Crystal  Symmetry  System  Theory  Remark  Result
SnBaN2  I-42d, no. 122  -  r²SCAN  -  total (electronic + ionic) dielectric constant 18.0
CaO  P63/mmc, no. 194  -  r²SCAN  -  rms thermal displacement of Ca atoms parallel to c at 298 K 0.072 angstrom; r.m.s. amplitude of thermal vibration of Ca transverse to the c-axis at T = 298 K 0.070 angstrom; rms thermal displacement of O atoms parallel to c at 298 K 0.076 angstrom; r.m.s. amplitude of thermal vibration of O transverse to the c-axis at T = 298 K 0.079 angstrom
Ta2CoBa3O9  P-3m1, no. 164  -  r²SCAN+U  -  closest Ta–O contact distance 1.93 angstrom; closest Co–O contact distance 2.13 angstrom; closest Ba–O contact distance 2.88 angstrom
Ag2Mn2TaS6  C2/m  -  r²SCAN  has imaginary modes; may be too low, without LO-TO splitting  phonon cut-off frequency ν_max 376 cm^-1
BaBi6O20P4  P-1, no. 2  hole carriers  r²SCAN + SOC  -  thermoelectric power at 600 K and a carrier density of 1e+18 cm⁻³ 774 μV/K; thermoelectric power at 600 K and a carrier density of 1e+19 cm⁻³ 576 μV/K; thermoelectric power at 600 K and a carrier density of 1e+20 cm⁻³ 378 μV/K; thermoelectric power at 600 K and a carrier density of 1e+21 cm⁻³ 184 μV/K
Ga2GeO5  Pnnm, no. 58  evaluated at temperature T = 600 K  r²SCAN  -  cubic anharmonicity of the forces at classical thermal amplitudes as a percentage of the harmonic term 20; four-phonon share of heat-carrying phonon scattering in per cent 26; wave-like tunneling share of κL in percent 41
TiTaO4  I41md  -  r²SCAN+U  -  dω/dP of the highest-frequency phonon 4.5 cm-1/GPa; Grueneisen coefficient of the highest-lying vibrational mode 1.21; lowest mode Grüneisen parameter γi, excluding modes below 50 cm-1 -6.0; bulk modulus B 225 GPa
Ba(SCN)2  C2/c  -  r²SCAN  -  highest polar LO phonon frequency 2130 cm^-1